Simulation summary

Formula	Case	Method	Remark	Result
slab model of the tetragonal ZrO2 (100) surface (P42/nmc, free-standing, 8 cation layers)	hkl in the 3.6 × 3.6 × 5.2 Å cell setting, NH-for-O substitution at 3 per 37 Å² on each face	r²SCAN+rVV10	not checked against measurements; it may have no barrier to the lower form; sensitive to the arrangement of H; only metastable	relative change in interlayer spacing from the bulk value for cation layers 1 and 2 (layer 1 at the face with the higher vacuum level) -13.1 %; relative change in interlayer spacing from the bulk value for cation layers 2 and 3 (layer 1 at the face with the higher vacuum level) 3.6 %; relative change in interlayer spacing from the bulk value for cation layers 3 and 4 (layer 1 at the face with the higher vacuum level) 1.6 %; relative change in interlayer spacing from the bulk value for cation layers 4 and 5 (layer 1 at the face with the higher vacuum level) -1.6 %; relative change in interlayer spacing from the bulk value for cation layers 5 and 6 (layer 1 at the face with the higher vacuum level) 1.0 %; relative change in interlayer spacing from the bulk value for cation layers 6 and 7 (layer 1 at the face with the higher vacuum level) 5.4 %
a free-standing (11-20) film of 10 cation layers cut from wurtzite (P63mc) ZnO	with 1 × (O replaced by NH) on each face per 29 Å² cell	r²SCAN+rVV10	not checked against measurements	interlayer relaxation between cation layers 1 and 2 relative to the bulk (numbered from the surface, averaged over both faces) -17.1 %; interlayer relaxation between cation layers 2 and 3 relative to the bulk (numbered from the surface, averaged over both faces) 5.4 %; interlayer relaxation between cation layers 3 and 4 relative to the bulk (numbered from the surface, averaged over both faces) -2.6 %; interlayer relaxation between cation layers 4 and 5 relative to the bulk (numbered from the surface, averaged over both faces) 1.4 %; interlayer relaxation between cation layers 5 and 6 relative to the bulk (numbered from the surface, averaged over both faces) -1.2 %
polar o-phase (Pca21) Hf0.5Zr0.5O2 (001) film with 6 layers of metal ions and vacuum on both sides	polar axis c, Hf and Zr in alternate planes, at -1.5% biaxial strain, bare, faces named by its polarization as cut	r²SCAN+rVV10	this method missed its lab check; the film left that phase as it relaxed, and what it became depends on the search	Δd_1,2/d_bulk (cation layers counted from the positive-polarization face) 4.7 %; Δd_2,3/d_bulk (cation layers counted from the positive-polarization face) 4.9 %; Δd_3,4/d_bulk (cation layers counted from the positive-polarization face) 4.2 %; Δd_4,5/d_bulk (cation layers counted from the positive-polarization face) 4.9 %; Δd_5,6/d_bulk (cation layers counted from the positive-polarization face) 4.7 %
a free-standing (010) film of 5 cation layers cut from antipolar orthorhombic (Pbca) HfO2	indexed on a 10.0 × 5.2 × 5.0 Å cell, bare	r²SCAN+rVV10	this method missed its lab check	interlayer relaxation between cation layers 1 and 2 relative to the bulk (numbered from the surface, averaged over both faces) -4.2 %; interlayer relaxation between cation layers 2 and 3 relative to the bulk (numbered from the surface, averaged over both faces) 0.7 %
free-standing GeO2 in the rutile structure (P42/mnm, (100) slab, thickness = 10 cation layers)	uncovered surfaces	r²SCAN+rVV10	this method missed its lab check	interlayer relaxation between cation layers 1 and 2 relative to the bulk (numbered from the surface, averaged over both faces) 0.0 %; interlayer relaxation between cation layers 2 and 3 relative to the bulk (numbered from the surface, averaged over both faces) 0.3 %; interlayer relaxation between cation layers 3 and 4 relative to the bulk (numbered from the surface, averaged over both faces) 0.2 %; interlayer relaxation between cation layers 4 and 5 relative to the bulk (numbered from the surface, averaged over both faces) 0.1 %; interlayer relaxation between cation layers 5 and 6 relative to the bulk (numbered from the surface, averaged over both faces) 0.1 %
a free-standing (0001) film of 6 cation layers cut from wurtzite (P63mc) AlN	2×2 cell, with 2 × (NH2⁻ added on the positive face and H⁺ added on the negative face) per 33 Å² cell	r²SCAN+rVV10	not checked against measurements	Δd_1,2/d_bulk (cation layers counted from the positive-polarization face) -4.1 %; Δd_2,3/d_bulk (cation layers counted from the positive-polarization face) -1.1 %; Δd_3,4/d_bulk (cation layers counted from the positive-polarization face) -2.1 %; Δd_4,5/d_bulk (cation layers counted from the positive-polarization face) -1.9 %; Δd_5,6/d_bulk (cation layers counted from the positive-polarization face) -2.8 %
a free-standing (01-12) film of 8 cation layers cut from α (corundum, R-3c) Al2O3	indexed on a 4.8 × 4.8 × 13.0 Å cell, with 1 × (O replaced by NH) on each face per 24 Å² cell	r²SCAN+rVV10	not checked against measurements	interlayer relaxation between cation layers 1 and 2 relative to the bulk (numbered from the surface, averaged over both faces) -9.1 %; interlayer relaxation between cation layers 2 and 3 relative to the bulk (numbered from the surface, averaged over both faces) 2.5 %; interlayer relaxation between cation layers 3 and 4 relative to the bulk (numbered from the surface, averaged over both faces) -0.9 %; interlayer relaxation between cation layers 4 and 5 relative to the bulk (numbered from the surface, averaged over both faces) 0.1 %